DFT results

formula; symmetry; method; result; observed
triclinic K4UO5 (potassium uranium oxide); P-1, No. 2; DFT-r2SCAN; calculated E_g (Li-filled) 1.66 eV; -
monoclinic As2Se3 (arsenic triselenide); C2/m, No. 12; r²SCAN+rVV10; "G 20 GPa; Young's modulus 49 GPa"; "As2Se3 (amorphous): shear modulus = 7.1 GPa (ultrasonic sound velocity); As2Se3 (amorphous, glass): Young's modulus = 18.3 GPa"